* Sc<sub>6</sub>BiO<sub>12</sub> (R-3), neutral argon interstitial, 38-atom host supercell: GGA-PBEsol (remark: doubtful: a reported test of magnetic order or of stability may not show what is said of it) electronic density of states near the Fermi level (within about 0.4 eV) 0.002 states/eV per atom